According to HSE06 on r2SCAN+rVV10 geometries, a 4-layer GaSe stack with AbbA BaaB AccA CaaC stacking (stacking listed bottom to top, anions in uppercase) (remark: not checked against measurements) has a mean electrostatic potential at layer 2's atoms minus layer 1's (from the bottom) of 9.0 mV, a mean electrostatic potential at layer 3's atoms minus layer 2's (from the bottom) of -16.1 mV and a mean electrostatic potential at layer 4's atoms minus layer 3's (from the bottom) of -8.6 mV.